Calculations on the (010) surface of Ag2SbBS4 (Pmn21) (ending in 2 Ag over 2 S) with r2SCAN yield a surface energy per unit area of 0.2 J m⁻².

With r2SCAN, we obtain for a (103) slab of BaMn2As2 (I4/mmm) (top layer Mn, then As) a surface energy per unit area of 0.6 J m⁻².

Calculations on the (100) surface of HoIr2 (Fd-3m) (ending in half a plane of Ho over 2 Ir) with r2SCAN yield a surface energy per unit area of 2.1 J m⁻².

Calculations on a (010) slab of Sr2YRhO6 (P2_1/c) (top layer O, then O and Sr) with r2SCAN yield a surface energy per unit area of 1.2 J m⁻².

With r2SCAN, we obtain for the (110) surface of ZnAl2Se4 (I-4) (ending in half a plane of AlSe2 over ZnAlSe2) a surface energy per unit area of 0.7 J m⁻².

Calculations on a (110) slab of CaAu4Si2 (Cmmm) (top layer a half layer of Ca, then Au) with r2SCAN yield a surface energy per unit area of 1.0 J m⁻².

With r2SCAN, we obtain for a (001) slab of SrNi2P2 (I4/mmm) (top layer a half layer of Sr, then P) a surface energy per unit area of 0.9 J m⁻².

With r2SCAN, we obtain for a (011) slab of breyite (CaSiO3) (P-1) (top layer O, then CaO2) a surface energy per unit area of 0.8 J m⁻².

Calculations on a (10-10) slab of BiRhGeO6 (P-31c) (top layer a half layer of Bi2O4, then RhGe) with r2SCAN yield a surface energy per unit area of 1.0 J m⁻².

With r2SCAN, we obtain for a (100) slab of SrRhGeN (P4/nmm) (top layer SrRhGeN, then SrRhGeN) a surface energy per unit area of 1.3 J m⁻².

With r2SCAN, we obtain for the (0001) surface of LiHg3 (P63/mmc) (ending in LiHg3 over LiHg3) a surface energy per unit area of 0.4 J m⁻².

With r2SCAN, we obtain for a (010) slab of Rh2O3(II)-type In2O3 (top layer O, then 2 O) a surface energy per unit area of 1.6 J m⁻².

Calculations on the (110) surface of Y2CrO6 (C2/c) (ending in O (out of 4 O) over O, Cr, O, 3 O (out of 4 O) and Y) with r2SCAN yield a surface energy per unit area of 0.6 J m⁻².

Calculations on a (10-10) slab of Ho3CuSiS7 (P6_3) (top layer S, then S and Ho) with r2SCAN yield a surface energy per unit area of 0.7 J m⁻².

Calculations on the (110) surface of TiFeRhAl (F-43m) (ending in TiFeRhAl over TiFeRhAl) with r2SCAN yield a surface energy per unit area of 2.8 J m⁻².

Calculations on a (101) slab of BaMg2Ag4 (I4/mmm) (top layer a half layer of Ba, then Mg) with r2SCAN yield a surface energy per unit area of 0.8 J m⁻².